DFT results

GdScRu6C2 [Fm-3m] was studied in r2SCAN, where its bulk modulus equals 240 GPa.

Within HSE06, LiCu3O4 [C2/m] is found to have a calculated bandgap energy of 1.72 eV.

Within HSE06, cadmium silicon arsenide (CdSiAs2) [C222] is found to have a calculated bandgap energy of 1.15 eV. In the lab, CdSiAs2 (chalcopyrite, I-42d) shows a band gap of 1.55 eV (298 K, direct).

Within r2SCAN+U fit to orders, mean field, NaCrF4 [P21/c] is found to have a MFA antiferromagnetic transition temperature T_N by energy-mapping analysis of 13 K.